Simulation summary

compound  symmetry  system  functional  remark  result
CaZr2Ir2  I4/mmm  -  r²SCAN  -  elastic shear modulus 43 GPa; elastic modulus 113 GPa
ErNiSn  Pnma, #62  -  r²SCAN  4f moments left out  magnetization M 0.00 μB per atom
CsY3O5  Pnma  -  r²SCAN+rVV10  -  incompressibility 80 GPa
Ni2TiO4  P4122, #91  (110)-oriented surface  r²SCAN  -  surface energy per unit area 1.10 J/m^2
Ca3Mg2Cu2P4  P-3m1, #164  interstitial sulfur (S_i)  r²SCAN, against HSE06's band edges  -  energy of the defect's acceptor level (E_VBM = 0) 0.72 eV; trap depth of the deepest defect level, relative to the nearest band edge 0.25 eV
Na3Sc2Pb3  P63/mcm  -  r²SCAN  -  average volume per atom 27.5 Å³/atom
Hg4Te3Se  I-42m, #121  (110)-oriented surface  r²SCAN+rVV10  -  surface energy per unit area 0.27 J/m^2
Zr3Si2  P4/mbm, #127  (210)-oriented surface  r²SCAN  -  work function φ 3.73 eV
InNb3O9  C2/c  -  r²SCAN  -  elastic shear modulus 10 GPa; elastic modulus 26 GPa
AlRuO4  P21/c  -  r²SCAN  -  average volume per atom 9.8 Å³/atom
Pb2CdTeO6  P21/c, #14  (101)-oriented surface  r²SCAN+rVV10  perhaps lowered by a distortion  surface energy per unit area 1.23 J/m^2
YAlSe3  Pm  -  r²SCAN+rVV10  -  incompressibility 33 GPa
Tl2ZrTe3  C2/m, #12  -  r²SCAN+rVV10  -  magnetization M 0.00 μB per atom
CaY2O4  Pnma  (001) surface  the study of adsorption in HSE06 (starting from r²SCAN's structures)  -  fluorine adsorption energy calculated with the HSE06 hybrid functional 0.62 eV
La2MgGeO6  R-3  (11-20) surface  r²SCAN+rVV10  -  surface energy per unit area 1.48 J/m^2
NaNi2Se2  P-3m1, #164  non-spin-polarized  r²SCAN  -  elastic shear modulus 26.5 GPa; elastic modulus 69.1 GPa
Li2ZnGe3  P3m1, #156  -  r²SCAN  -  calculated band-gap energy 0.00 eV
CoGa2O4  Fd-3m  -  r²SCANh  -  average volume per atom 10.3 Å³/atom
BaV2O6  C222, #21  -  DD-r²SCANH with spin-orbit coupling  -  calculated band-gap energy 5.55 eV
TiNb2O6  P321, #150  -  HSE06  -  calculated lowest direct bandgap 0.35 eV
Ba3SrAg4  Pm, #6  (101)-oriented surface  r²SCAN  -  surface energy per unit area 0.48 J/m^2
InAsTe3  Cmc21, #36  -  the study of doping limits (r²SCAN+rVV10, against HSE06's band edges)  -  n-type doping limit below the CBM -0.11 eV; Fermi-level limit for hole doping, measured upward from the top of the valence band 0.07 eV
NbNiOs  Cmcm, #63  -  r²SCAN+rVV10  -  ρ_calc 13.33 g/cc; decomposition energy ΔEd (compound minus competing phases) 138 meV atom⁻¹; crystal binding energy relative to isolated atoms 6.92 eV atom⁻¹; DOS at the Fermi level 1.02 per eV per atom
CdSiN2  Pna21, #33  -  a search for surface states (r²SCAN)  -  calculated intrusion of empty surface bands into the bulk gap 0.18 eV; calculated intrusion of filled surface bands into the bulk gap 0.30 eV; calculated total in-gap energy width of surface states 0.49 eV